Calculated properties

C1 N3 Zr4 (R$\bar{3}$m) by r²SCAN -> electrical resistivity due to phonon scattering at 300 K in the direction of highest conductivity (r²SCAN plus any spin-orbit coupling correction) 15.68 uOhm cm